First-principles data

| Crystal | Method | Remark | Allen-Feldman thermal conductivity at 600 K [W/mK] |
|---|---|---|---|
| amorphous Hf75Sc20Si5 oxynitride with 50% N | r²SCAN+rVV10 | a learned potential made the glass; this method failed its lab check; its conductivities tend to be low | 0.925 |